Simulation summary

## shorted FeCAP made of (001)-oriented Pca21 ZrO2 and W(110) electrodes, 8 cation planes thick, bcc W strained to fit the film, abrupt single-domain model, polarization counted from cubic fluorite, with 1/2 H added for each outermost cation at its top interface, polarized away from the top interface, at the interface that the polarization points toward
r2SCAN+rVV10 results
remark: not checked against measurements
density of atomic contacts across the interface between film-side O and electrode-side W: 8.8 per nm²
minimum d(O–W) across the interface (film O, electrode W): 2.01 Å
average O(film)–W(electrode) contact distance: 2.08 Å
density of atomic contacts across the interface between film-side Zr and electrode-side W: 28.8 per nm²
minimum d(Zr–W) across the interface (film Zr, electrode W): 2.84 Å
average Zr(film)–W(electrode) contact distance: 3.26 Å

## a shorted capacitor of polar (Pca21) HfO2 (001) between W(110) electrodes, 8 cation planes thick, bcc W strained to fit the film, abrupt single-domain model, polarization counted from cubic fluorite, with 1/2 N added for each outermost cation at its top interface, polarized toward the top interface, at the interface that the polarization points away from
r2SCAN+rVV10 results
remark: not checked against measurements
density of atomic contacts across the interface between film-side O and electrode-side W: 19.1 per nm²
minimum d(O–W) across the interface (film O, electrode W): 2.06 Å
average O(film)–W(electrode) contact distance: 2.18 Å
density of atomic contacts across the interface between film-side Hf and electrode-side W: 29.3 per nm²
minimum d(Hf–W) across the interface (film Hf, electrode W): 2.92 Å
average Hf(film)–W(electrode) contact distance: 3.45 Å

## shorted FeCAP made of (001)-oriented Pca21 Hf0.5Zr0.5O2 and W(110) electrodes, 8 cation planes thick, ordered alloy, bcc W strained to fit the film, abrupt single-domain model, polarization counted from cubic fluorite, with Hf in place of all the outermost cations at its top interface, polarized toward the top interface, at the interface that the polarization points away from
r2SCAN+rVV10 results
remark: not checked against measurements
density of atomic contacts across the interface between film-side O and electrode-side W: 18.9 per nm²
minimum d(O–W) across the interface (film O, electrode W): 2.06 Å
average O(film)–W(electrode) contact distance: 2.18 Å
density of atomic contacts across the interface between film-side Zr and electrode-side W: 13.9 per nm²
minimum d(Zr–W) across the interface (film Zr, electrode W): 2.94 Å
average Zr(film)–W(electrode) contact distance: 3.42 Å